When O2TiZr (space group P321, trigonal) is calculated with RPA@r2SCAN, the formation energy is -2.8 eV/atom.

When Rh3ScY2 (space group P4/mmm, tetragonal) is calculated with PET-OMAD-S (machine-learned potential), the formation energy is -0.9 eV/atom.

We ran DFT-HSE06 on Al3In2P4Sb (space group R3m, rhombohedral) and found that its formation energy is -0.4 eV/atom.

When TiMn7Ge4 (space group C2/m) is calculated with PET-OMat-S (machine-learned potential), the formation energy is -0.2 eV/atom.

When ScBi3Se2Te4 (space group Pm) is calculated with r2SCAN+D3(BJ), the formation energy is -0.7 eV/atom.

We ran rVV10 on InGa3Sb4Se4 (space group Cm) and found that its formation energy is -0.3 eV/atom.

We ran DFT-r2SCAN on AgGaGeS4 (space group I-4, tetragonal) and found that its formation energy is -0.6 eV/atom.

We ran SevenNet-l3i5 (machine-learned potential) on Ag5H4F (space group R-3m) and found that its formation energy is 0.0 eV/atom.

When Al3Co4Ge (space group Pmmm, orthorhombic) is calculated with r2SCAN+rVV10 (remark: doubtful: it includes the strain energy of another functional's geometry), the formation energy is -0.4 eV/atom.

When CdMgSTe (space group R3m, rhombohedral) is calculated with PET-OMAD-S (machine-learned potential), the formation energy is -0.8 eV/atom.

When AlCoRuTa (space group P4mm, tetragonal) is calculated with DFT-r2SCAN, the formation energy is -0.5 eV/atom.

We ran DFT-r2SCAN on Bi2Se6Sr (space group P-31m, trigonal) and found that its formation energy is -0.5 eV/atom.

We ran BEEF-vdW on AlGaIn2Se4 (space group P1, triclinic) and found that its formation energy is -0.6 eV/atom.

When Ti3Zn2NiInAl2 (space group Amm2) is calculated with DFT-PBEsol, the formation energy is -0.3 eV/atom.

We ran DFT-PBEsol on BaFSe2Y (space group P4/mmm, tetragonal) and found that its formation energy is -2.5 eV/atom.

When AlN4Ti3 (space group Pm-3m, cubic) is calculated with DFT-r2SCAN, the formation energy is -1.7 eV/atom.

When Cd5OSe4 (space group I-4m2, tetragonal) is calculated with DFT-r2SCAN, the formation energy is -0.8 eV/atom.

When NTi3 (space group R-3c, rhombohedral) is calculated with mBEEF, the formation energy is -1.0 eV/atom.

We ran SevenNet-l3i5 (machine-learned potential) on Co3Cr2Ta6V (space group Immm, orthorhombic) and found that its formation energy is -0.2 eV/atom.

We ran mBEEF on Br6HOs (space group C2/m, monoclinic) (remark: doubtful: it includes the strain energy of another functional's geometry) and found that its formation energy is -0.2 eV/atom.

When AlCl4Cu (space group I-4, tetragonal) is calculated with PET-OMAD-S+D3(BJ) (machine-learned potential) (remark: doubtful: it relaxed to a cell whose proportions differ from the given one's by over 8%), the formation energy is -1.2 eV/atom.

We ran optB86b-vdW on Cl5Cs2FKPd (space group Cm, monoclinic) (remark: doubtful: it includes the strain energy of another functional's geometry) and found that its formation energy is -1.7 eV/atom.

We ran rev-vdW-DF2 on CaLaRu2Sn2 (space group P4mm, tetragonal) and found that its formation energy is -0.3 eV/atom.

We ran TPSS on LiNaO (space group P4/nmm) and found that its formation energy is -1.3 eV/atom.

We ran DFT-r2SCAN on In2PtSc3 (space group P4/mmm, tetragonal) and found that its formation energy is -0.8 eV/atom.

When BeHgTe3Zn (space group Cc, monoclinic) is calculated with DFT-r2SCAN, the formation energy is -0.4 eV/atom.

When CCu2Ru2Y (space group P4/mmm, tetragonal) is calculated with DFT (LDA) (remark: doubtful: it includes the strain energy of another functional's geometry), the formation energy is -0.1 eV/atom.

When FeO6Sr2Y (space group Fm-3m, cubic) is calculated with DFT-PBEsol (remark: not the ground state), the formation energy is -2.6 eV/atom.

When As2Bi2KRb3Sr4 (space group Imm2, orthorhombic) is calculated with rev-vdW-DF2 (remark: doubtful: it includes the strain energy of another functional's geometry), the formation energy is -0.8 eV/atom.

We ran DFT-HSE06 on ScAuAg (space group I4mm) and found that its formation energy is -0.6 eV/atom.

When Ca2Ir (space group Fm-3m, cubic) is calculated with mBEEF, the formation energy is -0.1 eV/atom.

When Se7TeVW3 (space group P3m1, trigonal) is calculated with HSE06+D3(BJ), the formation energy is -0.6 eV/atom.